Computed values

PBE predicts that ZrGeSi4N8 in No. 6 has an effective mass of electrons of 0.73 m₀.